Calculations on a (010)-oriented TiW₂NbO₈ surface (#35) (slab thickness = 10.3 Å) with r2SCAN+SOC yield a work function of 4.1 eV.

With GGA-PBEsol, we obtain for a (100)-oriented Ni₂Ge₃O₈ surface (#12) (slab thickness = 4.7 Å) an electron affinity of 5.0 eV.

Calculations on Sb_Te (next to 3 Ti) in TiPtTe₄ (#164) (1 in every 16 substituted) with r²SCAN (remark: doubtful: it includes the strain energy of another functional's geometry) yield a substitution energy of 0.9 eV.

Calculations on Au substituting for Ag in LaAg3Al2 (P6/mmm) (11.1% Au) with GGA-PBEsol yield a density of states within about 0.4 eV of the Fermi level of 0.566 states/eV per atom.

Calculations on Ta_Zr (site 1 of 3) in Zr₅Ga₂C₃ (#12) (1 in every 15 substituted) with GGA-PBEsol (remark: doubtful: it relaxed to a cell whose proportions differ from the given one's by over 8%) yield a density of states within about 0.4 eV of the Fermi level of 0.337 states/eV per atom.

Calculations on a neutral Cd-on-Al antisite (site 1 of 2) in CdAl2S3Se (P1) (35-atom cell) with N12 yield a net spin moment of the cell of 1 μB and a largest spin moment on one atom of 0.154 μB.

With HSE, we obtain for a (110) film of Ta8Zn (about 14 Å thick, with Nb for the outermost Ta) a density of states within about 0.2 eV of the Fermi level of 0.726 states/eV per atom.

Calculations on a (100)-oriented PdTl₂Br₂Cl₄ surface (#139) (slab thickness = 13.9 Å) with r²SCAN yield an electron affinity of 6.3 eV.

With HSE, we obtain for a slab cut parallel to the (001) plane of Ba₃Ag₂Sn₂ (≈8-Å-thick layer, indices in the ordered crystal's lattice basis) a work function of 2.7 eV.

Calculations on CoNi4Al3 (Cmmm) with SevenNet-0 (machine-learned potential) (remark: doubtful: the cell and its end members may not have kept one structure) yield an energy of mixing from Co5Al3 and Ni5Al3 in the Cmmm structure of 29.71 meV/atom.

Calculations on a slab cut parallel to the (001) plane of Ni₃P (thickness of about 10 Å, with substitution of the outermost Ni by Pt) with HSE yield a density of states within about 0.2 eV of the Fermi level of 0.317 states/eV per atom.

With r²SCAN, we obtain for Sc_Ti (next to 2 Au, 6 Ga and 4 Ti) in Ti₆AuGa₅ (#71) (1 in every 18 substituted) a substitution energy of 0.0 eV.